Computed values

α-cristobalite SiO2(101) surface with 4.9 single silanol groups per nm², band of the bend of OH bonded to Si (mixed with the Si-O stretch of OH bonded to Si; 2 modes per cell) at the reacting site after the step O-H* + SiH3(NiPr2) → O-SiH3* + HNiPr2, in-plane cell area of 1.6 nm² / r²SCAN+rVV10 (remark: not checked against measurements; the product may have lower forms) / absolute IR intensity A per cell (E-field perpendicular to the surface) 150 km/mol
4H-SiC(0001), with one H on each top Si atom, etch step (*C)3Si• + CF4(g) → (*C)3SiF + CF3(g) (the dangling bond taking F from CF4), 0.98 nm² cell / RPBE//r²SCAN+rVV10 (remark: r2SCAN+rVV10 missed its lab check on barriers; on the hexagonally stacked one of this polytype's two terraces; semilocal DFT tends to lower or remove radicals' barriers) / E_a (from the adsorbed state) 1.06 eV / E_TS (relative to separated reactants) 1.08 eV / reverse activation energy relative to the adsorbed products 1.94 eV
S substituting for one Mo atom at a depth of 1.7 Å in Si-terminated hexagonal MoSi2(10-11), off-site relaxation of S / rev-vdW-DF2 (remark: this method missed its lab check on pure metals; metastable, as the impurity lies lower away from the site) / S-for-Mo substitutional energy with μ(S) = E(H2S, gas) − E(H2, gas) and μ(Mo) = E(solid Mo) per atom 1.15 eV / E_segr from a like site at 4.6 Å depth to this site (negative if exothermic) -2.55 eV
gas-phase dissociative electron attachment e⁻ + WOCl4(NCMe) → WOCl3(NCMe)⁻ (rearranged) + Cl, NCMe: acetonitrile / B2GP-PLYP-D3(BJ)//ωB97X-D3(BJ) (remark: not checked against measurements) / thermodynamic threshold (T = 0 K) 0.04 eV
anatase TiO2 co-doped with 1 In and 1 V on Ti sites per 16 formula units, lowest in energy of the arrangements tried, cell shape and volume relaxed, space group P1 / DFT (LDA) (remark: not checked against measurements) / theoretical energy band gap 1.96 eV
vanadium-doped SnO2 (space group P42/mnm) with 4.17% of the tin substituted (1.1×10²¹ dopant atoms/cm³), periodically repeated neutral dopants, lattice constants fixed at the undoped r2SCAN values, no SOC / HSE06 on r²SCAN geometries (remark: not checked against measurements) / CB velocity ratio (doped/undoped, corrected for zone folding, at the E_F expected for 1 e⁻ per dopant) 0.90 / spectral weight retained by the unfolded CB at the energy that one electron per dopant would fill it to 87 % / V character of the CB (at E_F for 1 e⁻ per dopant) 4.3 % / percentage contribution of the replaced atom to the undoped conduction band, at the level it would fill to if each dopant gave one electron 2.3 %
HF-mediated Si–N bond scission in the SiCN model cluster Si(OH)3-N(CH3)SiH3 in water, 3 extra explicit H2O, [etchant] = 1 M, associative pathway / LC-ωPBE-D3(BJ)/SMD//B3LYP-D4 (remark: this method missed its lab check; ωB97M-V's Si-N barriers are far below those from measured etch rates) / ΔG‡ at 25 °C (maximum rise in G from the reactants or any prior minimum) 40.3 kJ mol⁻¹ / log10 of the reaction rate per bond in 1/s from the Eyring equation at 25 °C with 1 M etchant 5.7
cubic Mo (molybdenum) [Im-3m, cubic], interstitial nitrogen atom paired with a substitutional phosphorus atom on the molybdenum site, 108-atom host supercell, defects separated by 2.84 Å, no host atom adjacent to both, 5 molybdenum atoms next to the nitrogen / DFT (r2SCAN) / change in relaxation volume upon pair formation 2.3 Å³ / maximum displacement d_max of the host atoms 0.34 angstrom / Bader charge on N -1.44 e / shortest nitrogen-molybdenum distance 1.93 angstrom / Bader charge on P -0.94 e / shortest phosphorus-molybdenum distance 2.48 angstrom